| crystal | case | method | remark | result |
|---|---|---|---|---|
| tetragonal (P42/nmc) phase of HfO$_{2}$ doped with Ba on 3.12% of cation sites, with 1.56% of the O sites vacant for charge compensation | on a (111) polar-phase template at +3% epitaxial strain, in its own energetically favored orientation, one Hf$_{31}$BaO$_{63}$ quasirandom configuration | r²SCAN+rVV10 | the tetragonal cell is distorted, and is tetragonal only on average | mean BEC of Ba 2.77 e; mean BEC of Hf 5.14 e; mean BEC of O -2.57 e |
| polar Pca2₁ Hf$_{0.25}$Zr$_{0.75}$O$_{2}$ containing Ba on 6.25% of cation sites together with compensating O-site vacancies on 3.12% of O sites | stress-free, Zr$_{23}$Hf$_{7}$Ba$_{2}$O$_{62}$ SQS supercell, one configuration | r²SCAN+rVV10 | - | mean BEC of Ba 2.85 e; mean BEC of Zr 5.30 e; mean BEC of Hf 5.25 e; mean BEC of O -2.65 e |
| polar Pca2₁ ZrO$_{2}$ containing Ba on 3.12% of cation sites together with compensating O-site vacancies on 1.56% of O sites | (001) thin film under +1% biaxial strain, one quasirandom Zr$_{31}$BaO$_{63}$ supercell | r²SCAN+rVV10 | - | mean BEC of Ba 2.85 e; mean BEC of Zr 5.35 e; mean BEC of O -2.68 e |
| tetragonal (P42/nmc) phase of Hf$_{0.5}$Zr$_{0.5}$O$_{2}$ doped with Ba on 3.12% of cation sites, with 1.56% of the O sites vacant for charge compensation | on a (001) polar-phase template at +3% epitaxial strain, in its own energetically favored orientation, one Zr$_{16}$Hf$_{15}$BaO$_{63}$ quasirandom configuration | r²SCAN+rVV10 | the tetragonal cell is distorted, and is tetragonal only on average | mean BEC of Ba 2.78 e; mean BEC of Hf 5.21 e; mean BEC of Zr 5.28 e; mean BEC of O -2.62 e |